Calculated properties

crystal, case, functional, remark, result
elementary step SiH3Cl* → SiH2Cl* + H* on the Si termination of tetragonal MoSi2(112) at 12.1 nm⁻² O precoverage, A = 1.24 nm², optB88-vdW//rev-vdW-DF2, the same calculation in rev-vdW-DF2 missed its lab check on clean surfaces' barriers; the surface itself rearranges; the layer has a lower arrangement that the search missed; may include a further rebuilding of the surface, "forward barrier Ea,fwd, referenced to the adsorbed reactant 1.40 eV; reverse barrier height, Eb,rev, from products at infinite separation on the surface 1.46 eV"
CH3C(CH2)OH* dissociation to CH2C(CH2)OH* + H* at the (111) surface of copper, -, r²SCAN+rVV10//rev-vdW-DF2, the same calculation in rev-vdW-DF2 missed its lab check, "forward barrier Ea,fwd, referenced to the adsorbed reactant 1.09 eV; transition-state energy relative to the gas-phase reactant 0.26 eV"